Computed values

crystal, case, functional, remark, integrated spin density summed over all O sites [electrons], integrated spin density summed over all Ru sites [electrons], integrated spin density summed over all Zr sites [electrons]
m-ZrO2, "point defect Ru_Zr, charge state +2, total spin 1, approximate point group C1", r2SCAN on HSE06 geometries, the ground state is unsure, 0.68, 1.30, 0.01